Simulation summary

CuAl2 in C2/m by r²SCAN → calculated band gap 0.0 eV [experiment: CuAl2 (CuAl2 type, I4/mcm): band gap = 0 eV (a metal, no gap)]
ZnYNaN2 in I4mm by GGA-PBE → lattice constant a 3.530 Å, lattice constant c 12.44 Å, density 4.398 g/cm³, mean distance to the nearest neighbour 2.021 Å, shortest distance between two atoms 1.814 Å
AuPt in P4/mmm by PET-MAD-S 1.6 (machine-learned potential) → elastic Debye temperature 179.6 K
Si5C3 in P-43m by PET-OMAD-S (machine-learned potential) → energy of mixing from C and Si in the Fd-3m structure 131.7 meV/atom